Calculated properties

Task: estimate the DD-PBE0 on HSE06 geometries result for a Be substitutional on In (BeIn) in bixbyite In2O3 (charge 0, spin 1/2, on the In site with 6 O at a mean 2.19 Å, about C1 symmetry) (remark: a lower, rearranged state exists).
Answer: total spin population on the Be atoms 0.00 electrons, total spin population on the In atoms -0.02 electrons and total spin population on the O atoms 1.03 electrons

Q: What does DD-PBE0 on HSE06 geometries give for Be on Si's site next to Ti on Si's site in 4H-SiC [P63mc] (4H polytype, charge -1, spin 1/2, on the hexagonal site of Si and the quasi-cubic site of Si, about C1 symmetry)?
A: The total spin population on the Be atoms is 0.05 electrons, the total spin population on the C atoms is 0.88 electrons, the total spin population on the Si atoms is 0.05 electrons and the total spin population on the Ti atoms is 0.02 electrons.

Q: What does r2SCAN on HSE06 geometries give for a complex of a substitutional Be atom and a substitutional O atom (BeC–OC) in cubic C [Fd-3m] (charge -1, spin 1/2, about Cs symmetry)?
A: The total spin population on the Be atoms is 0.00 electrons, the total spin population on the C atoms is 0.91 electrons and the total spin population on the O atoms is 0.09 electrons.